First-principles data

We ran MACE-MPA-0 (machine-learned potential) on Ti2TaSn intermetallic (space group Fm-3m) and found that its arithmetic mean of the Voigt and Reuss shear moduli is 56.62 GPa, its Hill-averaged Young's modulus is 151.1 GPa, its stiffness matrix element C11 is 198.7 GPa, its stiffness matrix element C12 is 129.3 GPa, its stiffness matrix element C44 is 78.65 GPa and its ν (Hill average) is 0.335.

When Cd8S6SeTe (space group R3m) is calculated with PET-OMAD-S (machine-learned potential), the arithmetic mean of the Voigt and Reuss shear moduli is 16.16 GPa, the Hill-averaged Young's modulus is 44.20 GPa, the stiffness matrix element C11 is 81.58 GPa, the stiffness matrix element C12 is 45.06 GPa, the stiffness matrix element C13 is 39.88 GPa and the stiffness matrix element C33 is 89.28 GPa.

We ran PET-OMat-S (machine-learned potential) on NiCu2In intermetallic (space group P4/mmm) and found that its arithmetic mean of the Voigt and Reuss shear moduli is 45.02 GPa, its Hill-averaged Young's modulus is 121.1 GPa, its stiffness matrix element C11 is 161.6 GPa, its stiffness matrix element C12 is 124.3 GPa, its stiffness matrix element C13 is 106.3 GPa and its stiffness matrix element C33 is 172.0 GPa.

When SrCuIrGe2 (strontium copper iridium germanide) (space group I-4m2) is calculated with PET-OMat-S (machine-learned potential), the arithmetic mean of the Voigt and Reuss shear moduli is 30.90 GPa, the Hill-averaged Young's modulus is 81.11 GPa, the stiffness matrix element C11 is 127.5 GPa, the stiffness matrix element C12 is 34.46 GPa, the stiffness matrix element C13 is 58.34 GPa and the stiffness matrix element C33 is 92.88 GPa.

We ran r²SCAN on CaRuO3 (calcium ruthenium oxide) (space group Cmcm) and found that its arithmetic mean of the Voigt and Reuss shear moduli is 91.69 GPa, its Hill-averaged Young's modulus is 235.4 GPa, its maximum zone-centre vibrational frequency of the computational cell is 645.9 cm^-1, its ν (Hill average) is 0.284, its polycrystalline longitudinal elastic wave velocity v_l is 7.337 km/s and its speed of sound (shear waves, polycrystal) is 4.030 km/s.

When CaZn3Ge (space group P4mm) is calculated with PET-OMat-S (machine-learned potential), the arithmetic mean of the Voigt and Reuss shear moduli is 35.83 GPa, the Hill-averaged Young's modulus is 89.08 GPa, the stiffness matrix element C11 is 103.1 GPa, the stiffness matrix element C12 is 28.71 GPa, the stiffness matrix element C13 is 35.10 GPa and the stiffness matrix element C33 is 118.4 GPa.

We ran GGA-PBEsol on AlAs (aluminum arsenide) (space group P42/mnm) and found that its arithmetic mean of the Voigt and Reuss shear moduli is 24.30 GPa, its Hill-averaged Young's modulus is 64.91 GPa, its energy relative to zinc blende is 70.48 meV/atom, its ν (Hill average) is 0.336 and its theoretical Vickers hardness (H_v, empirical model) is 3.670 GPa. Experimentally, AlAs (F-43m) has a shear modulus of 42.4 GPa, a Young's modulus of 116 GPa, a Poisson's ratio of 0.27 and a Knoop hardness of 490 kgf/mm².

We ran GFN1-xTB (tight binding) on In2Ga2AlP5 (space group I-4m2) and found that its arithmetic mean of the Voigt and Reuss shear moduli is 32.53 GPa, its Hill-averaged Young's modulus is 84.77 GPa, its stiffness matrix element C11 is 123.2 GPa, its stiffness matrix element C12 is 35.55 GPa, its stiffness matrix element C13 is 56.89 GPa and its stiffness matrix element C33 is 99.95 GPa.

We ran GGA-PBEsol on HfTeH2 (space group R3m) and found that its arithmetic mean of the Voigt and Reuss shear moduli is 66.97 GPa, its Hill-averaged Young's modulus is 164.5 GPa, its stiffness matrix element C11 is 216.8 GPa, its stiffness matrix element C12 is 52.73 GPa, its stiffness matrix element C13 is 35.75 GPa and its stiffness matrix element C33 is 224.9 GPa.

When SrMgAl (space group P4/nmm) is calculated with PET-OMAD-S (machine-learned potential), the arithmetic mean of the Voigt and Reuss shear moduli is 16.95 GPa, the Hill-averaged Young's modulus is 43.03 GPa, the stiffness matrix element C11 is 46.20 GPa, the stiffness matrix element C12 is 20.67 GPa, the stiffness matrix element C13 is 25.60 GPa and the stiffness matrix element C33 is 43.36 GPa.

When NaLi2AlF6 (sodium lithium aluminum fluoride) (space group R-3) is calculated with GGA-PBEsol, the arithmetic mean of the Voigt and Reuss shear moduli is 34.77 GPa, the Hill-averaged Young's modulus is 87.45 GPa, the stiffness matrix element C11 is 107.8 GPa, the stiffness matrix element C12 is 35.65 GPa and the stiffness matrix element C13 is 32.50 GPa.

When CaSnS2 (calcium tin sulfide) (space group P4/mmm) is calculated with WC, the arithmetic mean of the Voigt and Reuss shear moduli is 33.19 GPa, the Hill-averaged Young's modulus is 84.59 GPa, the ν (Hill average) is 0.274, the polycrystalline longitudinal elastic wave velocity v_l is 5.162 km/s, the speed of sound (shear waves, polycrystal) is 2.879 km/s and the elastic Debye temperature θ_D is 335.1 K.

We ran PET-MAD-S 1.6 (machine-learned potential) on Ti3Ta3Al2C4 (titanium tantalum aluminum carbide) (space group P3m1) and found that its arithmetic mean of the Voigt and Reuss shear moduli is 117.2 GPa, its Hill-averaged Young's modulus is 278.6 GPa, its stiffness matrix element C11 is 303.0 GPa, its stiffness matrix element C12 is 77.98 GPa, its stiffness matrix element C13 is 82.35 GPa and its stiffness matrix element C33 is 255.0 GPa.

We ran GGA-PBEsol on MgAl2GeN4 (space group I-4) and found that its arithmetic mean of the Voigt and Reuss shear moduli is 101.3 GPa, its Hill-averaged Young's modulus is 256.2 GPa, its stiffness matrix element C11 is 253.3 GPa, its stiffness matrix element C12 is 144.8 GPa and its stiffness matrix element C13 is 143.4 GPa.

We ran MACE-MPA-0 (machine-learned potential) on TiCu3 intermetallic (space group Fm-3m) and found that its arithmetic mean of the Voigt and Reuss shear moduli is 35.00 GPa, its Hill-averaged Young's modulus is 97.06 GPa, its stiffness matrix element C11 is 148.8 GPa, its stiffness matrix element C12 is 139.7 GPa, its stiffness matrix element C44 is 95.96 GPa and its ν (Hill average) is 0.387.

When CaCdHf2O6 (calcium cadmium hafnium oxide) (space group Imm2) is calculated with MACE-MPA-0 (machine-learned potential), the arithmetic mean of the Voigt and Reuss shear moduli is 84.05 GPa, the Hill-averaged Young's modulus is 216.3 GPa, the ν (Hill average) is 0.287, the polycrystalline longitudinal elastic wave velocity v_l is 6.032 km/s, the speed of sound (shear waves, polycrystal) is 3.300 km/s and the elastic Debye temperature θ_D is 465.6 K.